We ran r²SCAN on Al1 Mn2 Si1 (space group I4mm) and found that its ρ_calc is 5.379 g/cm3, its average nearest-neighbour interatomic distance is 2.395 Å, its lattice parameter a is 2.700 Å, its unit cell dimension c is 13.97 Å and its mean distance d_avg of the 10 nearest atoms from the Si site is 2.586 Å.
When Al2 Ca1 Se2 Te2 (space group Pnc2) is calculated with r²SCAN, the ρ_calc is 4.167 g/cm3, the average nearest-neighbour interatomic distance is 2.573 Å, the lattice parameter a is 6.441 Å, the lattice parameter b is 8.045 Å, the unit cell dimension c is 7.802 Å and the mean distance d_avg of the 8 nearest atoms from the Ca site is 3.339 Å.
When Al1 Rh3 (space group I4/mmm) is calculated with r²SCAN, the ρ_calc is 10.20 g/cm3, the average nearest-neighbour interatomic distance is 2.671 Å, the lattice parameter a is 3.831 Å, the unit cell dimension c is 7.448 Å and the mean distance d_avg of the 12 nearest atoms from the Rh site is 2.684 Å. Experimentally, Al1 Rh3 (phase not stated) has a density of 10.089 g/cm³ (X-ray).
We ran r²SCAN on MgHf2Sn (space group P4/mmm) and found that its ρ_calc is 9.855 g/cm3, its average nearest-neighbour interatomic distance is 3.051 Å, its lattice parameter a is 4.314 Å, its unit cell dimension c is 4.526 Å and its mean distance d_avg of the 12 nearest atoms from the Hf site is 3.101 Å.
When Cd5 Hg1 Te8 Zn2 (space group P3m1) is calculated with r²SCAN, the ρ_calc is 5.909 g/cm3, the average nearest-neighbour interatomic distance is 2.774 Å, the lattice parameter a is 4.547 Å, the unit cell dimension c is 30.04 Å and the mean distance d_avg of the 4 nearest atoms from the Te site is 2.797 Å.
When Ir2 Ta1 Ti3 (space group Cmmm) is calculated with r²SCAN, the ρ_calc is 12.75 g/cm3, the average nearest-neighbour interatomic distance is 2.689 Å, the lattice parameter a is 4.487 Å, the lattice parameter b is 13.45 Å, the unit cell dimension c is 3.059 Å and the mean distance d_avg of the 8 nearest atoms from the Ta site is 2.728 Å.
When Cu1 Hf2 Ru1 (space group Fm-3m) (-1.6% [110] uniaxial strain) is calculated with r²SCAN, the ρ_calc is 12.88 g/cm3, the average nearest-neighbour interatomic distance is 2.780 Å, the shortest Hf–neighbor distance in the first coordination shell is 2.779 Å, the first-shell Hf bond distance (max.) is 2.812 Å and the mean strain normal to the load axis is 0.591 %.
We ran r²SCAN on Ca4Pd4MgZn (space group C2/m) and found that its ρ_calc is 5.121 g/cm3, its average nearest-neighbour interatomic distance is 2.770 Å, its lattice parameter a is 7.230 Å, its lattice parameter b is 8.807 Å, its unit cell dimension c is 7.206 Å and its lattice parameter β (conventional cell) is 107.3 deg.
When Mn3Ag3O4 (space group R-3m) is calculated with r²SCAN (remark: not the ground state), the ρ_calc is 5.562 g/cm3, the average nearest-neighbour interatomic distance is 1.980 Å, the lattice parameter a is 6.260 Å, the unit cell dimension c is 14.58 Å and the mean distance d_avg of the 2 nearest atoms from the Mn site is 1.893 Å.
We ran r²SCAN on Al1 P1 Se1 Te3 (space group P1) and found that its ρ_calc is 4.443 g/cm3, its average nearest-neighbour interatomic distance is 2.390 Å, its lattice parameter a is 6.172 Å, its lattice parameter b is 6.295 Å, its unit cell dimension c is 6.589 Å and its mean distance d_avg of the 2 nearest atoms from the Te site is 2.562 Å.
We ran r²SCAN on InAl2BAs4 (space group P3m1) and found that its ρ_calc is 4.527 g/cm3, its average nearest-neighbour interatomic distance is 2.346 Å, its lattice parameter a is 3.931 Å, its unit cell dimension c is 13.14 Å and its mean distance between the As site and its first-shell neighbors is 2.405 Å.
We ran r²SCAN on B4Al2N3P3 (space group C222) and found that its ρ_calc is 3.050 g/cm3, its average nearest-neighbour interatomic distance is 1.797 Å, its lattice parameter a is 4.366 Å, its lattice parameter b is 13.51 Å, its unit cell dimension c is 4.284 Å and its mean distance d_avg of the 4 nearest atoms from the B site is 1.828 Å.